First-principles data

| compound | symmetry | case | method | remark | result | expt. |
|---|---|---|---|---|---|---|
| Y9Al3S2O | P-3m1 | - | HSE06 | - | energy of formation -1.07 eV/atom | - |
| HgInPSe | R3m | - | PET-OMat-S (machine-learned potential) | - | shear modulus (Hill average) 21.87 GPa; Young's modulus (Hill average) 56.97 GPa; elastic constant C11 78.36 GPa; elastic constant C12 28.61 GPa; elastic constant C13 30.89 GPa; elastic constant C33 97.74 GPa | - |
| Co4Pd8NiPt3 | R3m | - | PBEsol | - | net moment 0.74 μB/atom | - |
| MoVS$_{4}$ | - | neutral S vacancy (next to 1 Mo and 2 V) in a sheet, supercell of 36 atoms | r2SCAN | - | density of states within about 0.4 eV of the Fermi level 0.391 states/eV per atom | - |
| lithium metaplumbate | - | film with its surfaces parallel to the (010) planes, ~14 Å thick, outermost Pb replaced by Zr | PBEsol | - | computed smallest direct gap 0.611 eV | - |
| Mg2Pt3Pd8 | P-1 | (010) surface, 5.9 Å film | PET-MAD-S 1.6 (machine-learned potential) | - | surface energy 1.74 J/m2 | - |
| rock-salt BaO | Fm-3m | - | rigid-ion Morse (force field) | - | shear modulus (Hill average) 29.22 GPa; Young's modulus (Hill average) 74.94 GPa; elastic constant C11 137.9 GPa; elastic constant C12 17.12 GPa; elastic constant C44 17.12 GPa; Poisson's ratio (Hill average) 0.282 | shear modulus = 36 GPa (298 K), C11 = 126.14 GPa (rock salt, 298 K), C12 = 48.1 GPa (single crystal, 293 K, ultrasonic), C44 = 35.5 GPa (single crystal, 293 K, ultrasonic), Poisson's ratio = 0.287 (rock salt, 296 K, adiabatic, Hill average of single-crystal constants, ultrasonic pulse) |
| CoAl$_{2}$TeO$_{8}$ | Cmmm | neutral O vacancy (next to 2 Al and 1 Te), supercell of 24 atoms | PBEsol+DMFT | - | largest lasting moment of a d shell in the paramagnet 3.663 μB; largest instantaneous moment of a d shell 3.704 μB | - |
| (100) W$_{5}$Cr surface | C2/m | 9.3 Å thick layer | PBEsol | - | work function 4.50 eV | - |
| (110) ScInMnSe$_{3}$ surface | Cmcm | 3.7 Å thick layer | PET-OMat-S (machine-learned potential) | not the ground state | surface energy 0.46 J/m2 | - |
| TaSnSe$_{2}$ | P6$_{3}$/mmc | vanadium-on-Ta substitution, substitution level 1/8 | HISS | doubtful: the cell isn't fully relaxed | density of states within about 0.4 eV of the Fermi level 0.296 states/eV per atom | - |
| KOsOBr$_{4}$ | - | Ba-on-K substitution in a sheet, substitution level 1/4 | r2SCAN | - | work function 6.46 eV | - |
| PtNiCu$_{2}$Al$_{6}$ | P3m1 | Si-on-Al substitution (site 6 of 6), substitution level 1/24 | PBEsol | - | density of states within about 0.4 eV of the Fermi level 0.208 states/eV per atom | - |
| IrGe$_{4}$ | P3$_{1}$21 | Sb-on-Ir substitution, substitution level 1/6 | optPBE-vdW | doubtful: it includes the strain energy of another functional's geometry | substitution energy 3.02 eV | - |
| Sr2PtH6 | Cmce | (110) surface, 10.3 Å film | vdW-DF2 | - | electron affinity 2.35 eV | - |
| (10$\bar{1}$0) Cu$_{2}$FeAlO$_{4}$ surface | P$\bar{3}$m1 | 12.2 Å thick layer | r2SCAN+rVV10 | - | ionization energy 4.98 eV | - |